First-principles data

Q: What does r²SCAN give for Ag6Zn3Si5Te12 (space group R3)?
A: The density ρ is 5.56 g/cm3, the formation energy ΔEcp relative to the most competing phases is 46 meV atom⁻¹ and the crystal binding energy relative to isolated atoms is 2.95 eV/atom.

Task: estimate the r²SCAN result for Ta6PtAl (space group Pm-3).
Answer: density ρ 15.75 g/cm3, formation energy ΔEcp relative to the most competing phases 36 meV atom⁻¹, crystal binding energy relative to isolated atoms 7.41 eV/atom and N(EF) 1.06 per eV per atom